Calculated properties

Formula, System, Functional, Result
TS of the ligand exchange TiBr4(g) + SiH2Cl2(g) → TiBr3Cl(g) + SiH2BrCl(g), singlet path, ωB97X-D3(BJ), Si-Br distance (forming bond) 2.53 Å; Si-Br Mayer bond order (forming bond) 0.61
intermediate in the aqueous cleavage of the Si-Br bond of SiH3-Br by HF, "3 further explicit waters, etchant at 1 mol/L, associative path; at this point: adduct", B3LYP-D4/C-PCM, Si-Br distance (bond to the leaving group) 2.821 Å; Si-F distance (new bond) 1.723 Å; angle between the new bond and the bond to the leaving group 180 degrees
intermediate in the aqueous cleavage of the Si-Br bond of Si(SiH3)3-Br (a cluster model of silicon after a halogen's etch) by acid hydrolysis with H3O⁺, "3 further explicit waters, etchant at 1 mol/L, associative path; at this point: adduct", B3LYP-D4/C-PCM, Si-Br distance (bond to the leaving group) 2.715 Å; Si-O distance (new bond) 1.952 Å; angle between the new bond and the bond to the leaving group 178 degrees
intermediate in the aqueous cleavage of the Si-Br bond of SiH(SiH3)2-Br (a cluster model of silicon after a halogen's etch) by F⁻, "3 further explicit waters, etchant at 1 mol/L, associative path; at this point: adduct", B3LYP-D4/C-PCM, Si-Br distance (bond to the leaving group) 2.984 Å; Si-F distance (new bond) 1.704 Å; angle between the new bond and the bond to the leaving group 177 degrees
gaseous SiBrI⁻, "doublet, anion of: bromoiodosilylene", ωB97X-D3(BJ), Si-Br distance 2.370 Å; Si-I distance 2.588 Å; Br-Si-I angle 98 degrees
intermediate in the aqueous cleavage of the Si-Br bond of Si(SiH3)3-Br (a cluster model of silicon after a halogen's etch) by NH3, "3 further explicit waters, etchant at 1 mol/L, associative path; at this point: adduct", B3LYP-D4/C-PCM, Si-Br distance (bond to the leaving group) 2.975 Å; Si-N distance (new bond) 1.932 Å; angle between the new bond and the bond to the leaving group 176 degrees
protolytic elimination of HBr from SiBr4 + N2H4 to form SiBr3NHNH2 in the gas phase, -, ωB97X-D3(BJ), Si-Br distance (reacting bond in the first reactant) 2.18 Å; Si-Br Mayer bond order (reacting bond in the first reactant) 1.26; Hirshfeld charge on the Si in the first reactant 0.25 e; H-N distance (reacting bond in the second reactant) 1.02 Å; H-N Mayer bond order (reacting bond in the second reactant) 0.99
gaseous SiBrI3, name: bromotriiodosilane, ωB97X-D3(BJ), Si-Br distance 2.192 Å; Si-I distance (center to ligand) 2.395 Å; Br-Si-I angle 109 degrees; I-Si-I angle 110 degrees
intermediate in the aqueous cleavage of the Si-Br bond of Si(SiH3)3-Br (a cluster model of silicon after a halogen's etch) by water (helped by HF), "3 further explicit waters, etchant at 1 mol/L, associative path; at this point: adduct", B3LYP-D4/C-PCM, Si-Br distance (bond to the leaving group) 2.831 Å; Si-O distance (new bond) 1.872 Å; angle between the new bond and the bond to the leaving group 179 degrees